Computed values

Q: What does r2SCAN give for Sc4Pt2AuZn (R-3m, #166)?
A: The mean Bader basin volume (Sc) is 10.7 Å³, the mean Bader basin volume (Pt) is 28.8 Å³, the mean Bader basin volume (Au) is 26.6 Å³ and the mean Bader basin volume (Zn) is 19.2 Å³.

Q: What does r2SCAN give for Ca4TiSn3Si4O20 (P-1)?
A: The mean Bader basin volume (Ca) is 12.1 Å³, the mean Bader basin volume (Ti) is 6.8 Å³, the mean Bader basin volume (Sn) is 9.5 Å³, the mean Bader basin volume (Si) is 2.8 Å³ and the mean Bader basin volume (O) is 14.6 Å³.

Q: What does r²SCAN+rVV10 give for CeBr2Cl2 (P2/c, #13)?
A: The mean Bader basin volume (Ce) is 18.4 Å³, the mean Bader basin volume (Br) is 39.8 Å³ and the mean Bader basin volume (Cl) is 32.7 Å³.

Task: estimate the r²SCAN+U result for RbCoOs2O8 (C2/m, #12).
Answer: mean Bader basin volume (Rb) 26.0 Å³, mean Bader basin volume (Co) 8.8 Å³, mean Bader basin volume (Os) 13.9 Å³ and mean Bader basin volume (O) 16.3 Å³

Q: What does r2SCAN give for HfCuAs2 (P4/nmm, #129)?
A: The mean Bader basin volume (Hf) is 13.8 Å³, the mean Bader basin volume (Cu) is 12.5 Å³ and the mean Bader basin volume (As) is 20.2 Å³.

Task: estimate the r²SCAN+rVV10 result for La3ScO (Pm-3m, #221).
Answer: mean Bader basin volume (La) 30.9 Å³, mean Bader basin volume (Sc) 27.7 Å³ and mean Bader basin volume (O) 12.5 Å³

Task: estimate the r²SCAN+rVV10 result for La3SnO (Cmmm).
Answer: mean Bader basin volume (La) 25.5 Å³, mean Bader basin volume (Sn) 41.1 Å³ and mean Bader basin volume (O) 12.4 Å³

Q: What does r2SCAN give for La4Cu2N (C2/m)?
A: The mean Bader basin volume (La) is 26.6 Å³, the mean Bader basin volume (Cu) is 26.6 Å³ and the mean Bader basin volume (N) is 15.4 Å³.

Q: What does r2SCAN give for La2Bi2Ti3O12 (I4/mmm, #139)?
A: The mean Bader basin volume (La) is 17.2 Å³, the mean Bader basin volume (Bi) is 18.7 Å³, the mean Bader basin volume (Ti) is 6.8 Å³ and the mean Bader basin volume (O) is 12.4 Å³.

Q: What does r2SCAN give for YZnGa3 (C2)?
A: The mean Bader basin volume (Y) is 17.1 Å³, the mean Bader basin volume (Zn) is 16.6 Å³ and the mean Bader basin volume (Ga) is 19.5 Å³.

Task: estimate the r2SCAN result for Na5Cu3(PO4)4 (P-1).
Answer: mean Bader basin volume (Na) 8.5 Å³, mean Bader basin volume (Cu) 9.9 Å³, mean Bader basin volume (P) 2.8 Å³ and mean Bader basin volume (O) 15.4 Å³

Q: What does r²SCAN+rVV10 give for C26H26N2S4 (P1, #1)?
A: The mean Bader basin volume (C) is 10.0 Å³, the mean Bader basin volume (H) is 6.8 Å³, the mean Bader basin volume (N) is 11.2 Å³ and the mean Bader basin volume (S) is 25.3 Å³.

Q: What does r²SCAN+rVV10 give for TbPaSe4 (C2/m, #12)?
A: The mean Bader basin volume (Tb) is 17.1 Å³, the mean Bader basin volume (Pa) is 20.0 Å³ and the mean Bader basin volume (Se) is 36.0 Å³.

Task: estimate the r2SCAN result for Gd3CuSnS7 (P63, #173).
Answer: mean Bader basin volume (Gd) 16.8 Å³, mean Bader basin volume (Cu) 13.6 Å³, mean Bader basin volume (Sn) 16.3 Å³ and mean Bader basin volume (S) 25.9 Å³

Task: estimate the r2SCAN result for Ni2PdPtTe6 (R3, #146).
Answer: mean Bader basin volume (Ni) 13.0 Å³, mean Bader basin volume (Pd) 18.7 Å³, mean Bader basin volume (Pt) 21.2 Å³ and mean Bader basin volume (Te) 27.9 Å³

Q: What does r2SCAN give for Y4GaAsS2 (P2/m, #10)?
A: The mean Bader basin volume (Y) is 15.9 Å³, the mean Bader basin volume (Ga) is 32.8 Å³, the mean Bader basin volume (As) is 32.6 Å³ and the mean Bader basin volume (S) is 28.7 Å³.